Computed values

Ru(0001) (clean surface), reaction RuCpEt(CO)2 → Ru(C5H5)Et(CO)* + CO* (RuCpEt(CO)2 = dicarbonyl(cyclopentadienyl)(ethyl)ruthenium) at a full inhibitor layer of (dimethylamino)trimethylsilane (bound by SiMe3(NMe2) → SiC5H14N* + ½ H2; 1.9 per nm²), 1.57 nm² cell by r²SCAN+rVV10 (remark: the inhibitors move aside, over an unknown barrier) → reacting Ru-C distance at the transition state (shorter of two) 1.87 Å, reacting Ru-C distance at the transition state (longer of two) 2.42 Å